Simulation summary

K2MgH2F2 [I4/mmm] was studied in DFT-r2SCAN, where its electron mass (in the ab plane) equals 0.59 m_e and its electron mass (along c) equals 0.49 m_e.
Within r2SCAN+rVV10, C13H8CuF3N2Se [C2/m] is found to have an electron mass (at 9° from [10−1]) of 0.99 m_e and an electron mass (at 5° from [101]) of 3.6 m_e.